Simulation summary

Formula; Symmetry; Functional; Volume [Å³/atom]
Nb2Ru intermetallic; Fmmm, orthorhombic; HSE06 hybrid DFT; 16.3